First-principles data

Crystal & System & Functional & Remark & Adsorption energy before reaction (negative if bound) [eV] \\
\hline
SiO$_{2}$(101) surface (α-cristobalite) bearing 4.9 OH/nm² as single silanols & reaction O-AlMe(OiPr)* + OH → O-Al(OH)(OiPr)* + Me (ligand's substitution by a radical; following O-H* + AlMe2(OiPr) → O-AlMe(OiPr)* + CH4; the grafted Al is bonded to one O and one OH of the surface), 1.63 nm² supercell & ωB97M-V//r²SCAN+rVV10 & not checked against measurements; an electron probably moves on adsorption; the surface has already gained unpaired spins & -1.59 \\